Computed values

Formula; Space group; Theory; Remark; Formation energy [eV/atom]
magnesium cadmium zinc sulfide (Mg₂Cd₃ZnS₆); P-4m2, tetragonal; PET-MAD-S 1.6 (machine-learned potential); -; -1.1
Ti5Cu3; P-4m2; WC; doubtful: it includes the strain energy of another functional's geometry; 0.0
barium strontium calcium oxide (Ba₂Sr₂CaO₅); Cm, monoclinic; GGA-PBEsol; -; -2.7
CdZn₃SeTe₂S; Pm, monoclinic; GGA-PBEsol; -; -0.5